## 4H-SiC, boron interstitial (B_i), 4H phase, in the +1 charge state
HSE06 results
remark: from a small supercell, whose images affect the defect strongly
separation between the boron atom and each of its 3 nearest carbon atoms: 1.74 Å
B–C bond-stretching stiffness for each of the 3 C atoms closest to B: 4.4 eV/Å²
separation between the boron atom and each of its 3 nearest silicon atoms: 2.20 Å
B–Si bond-stretching stiffness for each of the 3 Si atoms closest to B: 6.1 eV/Å²
boron–silicon separation for the 4th to 6th closest neighbouring silicon atoms: 2.27 Å
k_stretch(B–Si) for the 4th–6th nearest Si: 2.2 eV/Å²

## clean (100) surface of MgO, O atom (bonded to C, and to Mg of the surface; O-C 1.16 Å, O-surface Mg 2.35 Å; one of 2 alike) of intact adsorbed W(CO)6, areal coverage of 0.71 per square nanometer
r2SCAN+rVV10 results
perpendicular height above the outermost heavy atom of the adsorbate-free substrate: 2.3 Å